With DFT-r2SCAN, we obtain for the O-vacancy pair (OC–VSi) in 4H-SiC (#186) (hk configuration, C(h) and Si(k) sites, total magnetic moment 1 μ_B for q = +1 and 2 μ_B for q = 0) (remark: may be a broken-symmetry spin state; such values missed their lab check) a structural relaxation energy of the q = +1 state from the atomic positions of the q = 0 state of 0.24 eV, a Huang–Rhys factor in charge state +1, starting from the geometry of charge state 0 of 3.4, an effective harmonic phonon energy of the q = +1 potential energy curve in the +1/0 configuration coordinate diagram of 57 meV, a structural relaxation energy of the q = 0 state from the atomic positions of the q = +1 state of 0.24 eV, a Huang–Rhys factor in charge state 0, starting from the geometry of charge state +1 of 3.5 and an effective harmonic phonon energy of the q = 0 potential energy curve in the +1/0 configuration coordinate diagram of 57 meV.
Calculations on a vacancy of O in alpha-Al2O3 (R-3c) (net spin 0 μB at charge +2 and 1 μB at charge +1) with DD-r2SCAN (remark: such values missed their lab check) yield a structural relaxation energy of the q = +2 state from the atomic positions of the q = +1 state of 1.64 eV, a Huang–Rhys factor in charge state +2, starting from the geometry of charge state +1 of 26, an effective harmonic phonon energy of the q = +2 potential energy curve in the +2/+1 configuration coordinate diagram of 57 meV, a structural relaxation energy of the q = +1 state from the atomic positions of the q = +2 state of 1.62 eV, a Huang–Rhys factor in charge state +1, starting from the geometry of charge state +2 of 25 and an effective harmonic phonon energy of the q = +1 potential energy curve in the +2/+1 configuration coordinate diagram of 57 meV.
Calculations on N on Al's site in wurtzite AlN (P63mc) (net spin 1 μB at charge +1 and 0 μB at charge 0) with HISS (remark: such values missed their lab check) yield a structural relaxation energy of the q = +1 state from the atomic positions of the q = 0 state of 1.70 eV, a Huang–Rhys factor in charge state +1, starting from the geometry of charge state 0 of 25, an effective harmonic phonon energy of the q = +1 potential energy curve in the +1/0 configuration coordinate diagram of 64 meV, a structural relaxation energy of the q = 0 state from the atomic positions of the q = +1 state of 0.99 eV, a Huang–Rhys factor in charge state 0, starting from the geometry of charge state +1 of 13 and an effective harmonic phonon energy of the q = 0 potential energy curve in the +1/0 configuration coordinate diagram of 69 meV.
With DD-r2SCAN, we obtain for the Ge-vacancy pair (GeSi–VN) in β-Si₃N₄ (N site, CN = 3 (Si), d_avg = 1.73 Å, M = 1 μB (q = 0), 0 μB (q = -1), metastable at q = -1) (remark: such values missed their lab check) a structural relaxation energy of the q = 0 state from the atomic positions of the q = -1 state of 1.16 eV, a Huang–Rhys factor in charge state 0, starting from the geometry of charge state -1 of 30, an effective harmonic phonon energy of the q = 0 potential energy curve in the 0/-1 configuration coordinate diagram of 33 meV, a structural relaxation energy of the q = -1 state from the atomic positions of the q = 0 state of 1.19 eV, a Huang–Rhys factor in charge state -1, starting from the geometry of charge state 0 of 29 and an effective harmonic phonon energy of the q = -1 potential energy curve in the 0/-1 configuration coordinate diagram of 35 meV.
With HISS, we obtain for the vacancy-H pair (Vac_O–Hᵢ) in monoclinic InGaZnO₄ (#10) (cation-ordered structure, O site coordinated by 1 Ga + 3 In, average distance 2.15 Å, total magnetic moment 0 μB for q = +3 and 1 μB for q = +2, metastable configuration for q = +2) (remark: one charge is never the lowest (negative U); the pair isn't bound at some charges; an unsure charge correction; such values missed their lab check) a structural relaxation energy of the q = +3 state from the atomic positions of the q = +2 state of 1.10 eV, a Huang–Rhys factor in charge state +3, starting from the geometry of charge state +2 of 42, an effective harmonic phonon energy of the q = +3 potential energy curve in the +3/+2 configuration coordinate diagram of 22 meV, an effective harmonic phonon energy of the q = +2 potential energy curve in the +3/+2 configuration coordinate diagram of 20 meV and a PL FWHM (0 K, hole capture, initial charge +2) of 0.46 eV.
With DFT-r2SCAN, we obtain for a Zr atom occupying a La lattice site (ZrLa) in hexagonal La₂O₃ (net spin moment: 1 μB for charge 0, 0 μB for charge -1) (remark: such values missed their lab check) a structural relaxation energy of the q = 0 state from the atomic positions of the q = -1 state of 0.71 eV, a Huang–Rhys factor in charge state 0, starting from the geometry of charge state -1 of 21, an effective harmonic phonon energy of the q = 0 potential energy curve in the 0/-1 configuration coordinate diagram of 25 meV and an effective harmonic phonon energy of the q = -1 potential energy curve in the 0/-1 configuration coordinate diagram of 24 meV.
Calculations on a Cr atom occupying a Ga lattice site (CrGa) in monoclinic Ga₂O₃ (at the Ga site with 6 O neighbors (average distance 2.00 Å), spin moment 2 μB in the +1 charge state and 3 μB in the 0 charge state) with DD-r2SCAN (remark: such values missed their lab check) yield a structural relaxation energy of the q = +1 state from the atomic positions of the q = 0 state of 0.97 eV, a Huang–Rhys factor in charge state +1, starting from the geometry of charge state 0 of 16, an effective harmonic phonon energy of the q = +1 potential energy curve in the +1/0 configuration coordinate diagram of 53 meV, a structural relaxation energy of the q = 0 state from the atomic positions of the q = +1 state of 1.07 eV, a Huang–Rhys factor in charge state 0, starting from the geometry of charge state +1 of 18 and an effective harmonic phonon energy of the q = 0 potential energy curve in the +1/0 configuration coordinate diagram of 53 meV.
With DD-r2SCAN, we obtain for the Sc-H pair (Sc_Hf–Hᵢ) in m-HfO₂ (net spin moment: 1 μB for charge +1, 0 μB for charge 0) (remark: from an extrapolated curve; such values missed their lab check) a structural relaxation energy of the q = +1 state from the atomic positions of the q = 0 state of 1.08 eV and a Huang–Rhys factor in charge state +1, starting from the geometry of charge state 0 of 34.
With DFT-HSE06, we obtain for the Sn-vacancy pair (SnSi–VO) in alpha-quartz SiO₂ (net spin moment: 1 μB for charge +1, 0 μB for charge 0) (remark: one charge is never the lowest (negative U); such values missed their lab check) a structural relaxation energy of the q = +1 state from the atomic positions of the q = 0 state of 1.98 eV and a structural relaxation energy of the q = 0 state from the atomic positions of the q = +1 state of 2.44 eV.
Calculations on an In atom occupying a Zr lattice site (InZr) in monoclinic ZrO₂ (#14) (net spin moment: 2 μB for charge +1, 1 μB for charge 0) with DD-r2SCAN (remark: the same atoms are lower as another defect; from an extrapolated curve; such values missed their lab check) yield a structural relaxation energy of the q = +1 state from the atomic positions of the q = 0 state of 1.12 eV and a Huang–Rhys factor in charge state +1, starting from the geometry of charge state 0 of 29.
With HISS, we obtain for Mn on Zn's site in wurtzite ZnO (P63mc) (net spin 3 μB at charge +2 and 4 μB at charge +1) (remark: from an extrapolated curve; such values missed their lab check) a structural relaxation energy of the q = +2 state from the atomic positions of the q = +1 state of 1.14 eV and a Huang–Rhys factor in charge state +2, starting from the geometry of charge state +1 of 22.
Calculations on the vacancy-H pair (Vac_Ge–Hᵢ) in diamond-cubic Ge (net spin moment: 1 μB for charge 0, 0 μB for charge -1) with DD-r2SCAN (remark: the spin is unsure; a lower electronic state was found; such values missed their lab check) yield a structural relaxation energy of the q = 0 state from the atomic positions of the q = -1 state of 0.07 eV, a Huang–Rhys factor in charge state 0, starting from the geometry of charge state -1 of 6.1, an effective harmonic phonon energy of the q = 0 potential energy curve in the 0/-1 configuration coordinate diagram of 11 meV, a structural relaxation energy of the q = -1 state from the atomic positions of the q = 0 state of 0.10 eV, a Huang–Rhys factor in charge state -1, starting from the geometry of charge state 0 of 7.9 and an effective harmonic phonon energy of the q = -1 potential energy curve in the 0/-1 configuration coordinate diagram of 13 meV.